Simulation summary

[r²SCAN on HSE06 geometries] wurtzite GaN, Ni substituting for Ga (Ni(Ga)), charge -1, spin 1, about C1 symmetry, nucleus: Ni with 4 N at 2.01 to 2.03 Å, part of the defect and with the most spin (remark: not checked against measurements): ⁶¹Ni quadrupole coupling constant = -31.2 MHz
[RPA@PBEsol//r²SCAN+rVV10] GaMe3 adsorbed on hydroxylated anatase TiO2(001), with 4.7 terminal OH per nm², molecular adsorbate, areal density 0.78 nm⁻² (remark: not checked against measurements; the real surface's reconstruction is left out): adsorbate binding energy Eb (more negative = stronger binding) = -0.78 eV
[r²SCAN-D4/SMD//B3LYP-D4] solution-phase reaction HOCl + SiH(SiH3)3 → HCl + Si(OH)(SiH3)3 (solvent: water), undissociated species, c = 1 mol/L, pure H2O as implicit solvent only (remark: checked against only a few measurements): reaction free energy at 25 °C = -306.1 kJ mol⁻¹
[harmonic transition-state theory on r²SCAN+rVV10//rev-vdW-DF2] reaction MoO2(acac)2* → MoO2(acac)* + acac* on Mo(321), acac: acetylacetonate (remark: the same calculation in rev-vdW-DF2 missed its lab check on barriers; the barrier may be far too high, as the path may not begin at the reactant's lowest pose; the saddle is mainly another motion than the bond's breaking): log₁₀ of the forward rate constant kf (s⁻¹) at 200 °C = -3.4, log₁₀ of the forward rate constant kf (s⁻¹) at 300 °C = -0.6, log₁₀ of the forward rate constant kf (s⁻¹) at 400 °C = 1.3, log₁₀(k_−1/s⁻¹), reverse step, per site with θ = 1 for each reacting adsorbate, T = 300 °C = -21.6, log10 of the probability of reaction per surface impingement from the gas at 300 °C = 0.0